DFT results

1. Fe2CsAs2 (space group I4/mmm): Meep, on r2SCAN with the gap of HSE06 wire-grid extinction ratio at 365 nm 21.6 dB, wire-grid transmittance at 365 nm 66 %